First-principles data

r2SCAN+rVV10 run on Np3CrTl3Se8 in No. 166 finished: formation energy = -1.20 eV/atom